Simulation summary

BaCaF4 (space group Cmc21) / HSE06 hybrid DFT / calculated direct band gap 8.47 eV
Na2POS2 (space group C2/m) / HSE06 hybrid DFT / calculated direct band gap 4.29 eV
Ba2ThMn2As4 (space group C2/m) / HSE06 hybrid DFT / calculated direct band gap 1.01 eV / D_calc 6.10 g/cm3
Sr2BN2(N3) (space group C2/m) / HSE06 hybrid DFT / calculated direct band gap 3.82 eV / D_calc 2.90 g/cm3 / formation energy with respect to competing phases 43 meV/atom
RbCl2F (space group P4/mmm) / HSE06 hybrid DFT / calculated direct band gap 3.99 eV
CaYO(BO3) (space group R32) / r2SCAN meta-GGA / calculated direct band gap 5.02 eV
arsenopyrite-type FeAsTe / HSE06 hybrid DFT / calculated direct band gap 1.61 eV
LiSi2P3 (space group Imm2) / HSE06+D3 / calculated direct band gap 0.71 eV / D_calc 2.39 g/cm3
LiSi2N3 (space group Cmc21) / HSE06 hybrid DFT / calculated direct band gap 6.97 eV
Zn3FeO4 (space group I-42m) / HSE06 hybrid DFT / calculated direct band gap 0.54 eV
In2Sb2Te3Se2 (space group R-3m) / HSE06 hybrid DFT / calculated direct band gap 0.42 eV
KH2Cl3 (space group P21) / HSE06 hybrid DFT / calculated direct band gap 7.18 eV